Simulation summary

According to r²SCAN+D3(BJ), monoclinic ZrSn3Se8 in P2/m has a calculated electronic band gap of 0.33 eV.